Simulation summary

| Compound | Case | Method | Remark | ¹⁷O quadrupole coupling constant (C_Q) [MHz] | Electric field gradient asymmetry parameter |
|---|---|---|---|---|---|
| In-Ga-Zn oxide (amorphous, 10:1:1 metal atomic ratio) | O atom (bonded to 3 In at 2.06 to 2.09 Å), melt-quench model no. 5, without defects | DFT-r2SCAN | such values missed their lab check; a learned potential made the glass | 4.83 | 0.72 |